First-principles data

Compound  Symmetry  Theory  Result
LiScSiO4  Pnma  r²SCAN  E(VB) − E(VB−1) 0.00 eV
tetragonal SnIrSc2  P4/mmm  r²SCAN  mean Bader charge on scandium atoms 1.50 e; mean Bader charge on iridium atoms -1.93 e; mean Bader charge on tin atoms -1.08 e